According to GGA-PBE, TaNbV2N4 [Pmm2] (+2% biaxial strain in the (001) plane) has a calculated band gap of 0.0 eV.
According to HSE, LaBiAl2O6 [P4/mmm] has a calculated band gap of 4.5 eV.
According to LDA, Zr4Cr3N7 [C2/m] has a calculated band gap of 0.0 eV.
At the GGA-PBE level, HfSTe [P6_3mc] (constrained to the MoSTe lattice) shows a calculated band gap of 0.0 eV.
According to LDA, Sc3GaN4 [Cmmm] has a calculated band gap of 0.3 eV.
According to HSE06@PBE, GaAl2P2As [Imm2] has a calculated band gap of 2.2 eV.
At the GLLB-SC level, a sheet of SnSe2 shows a calculated band gap of 1.6 eV.
At the GGA-PBE level, LaTaO4 [P-4m2] (pressurized to 2.5 GPa) shows a calculated band gap of 2.0 eV.
According to GGA-PBEsol, a freestanding sheet of SnBiSbSe4 has a calculated band gap of 0.4 eV.
At the HSE level, cristobalite-type BPO4 [I-4] shows a calculated band gap of 9.3 eV.
At the PBE0 level, alpha-MgH2 (pressurized to 8 GPa) shows a calculated band gap of 5.7 eV.
At the r²SCAN level, HfC [P63/mmc] (at 10 GPa) shows a calculated band gap of 0.0 eV.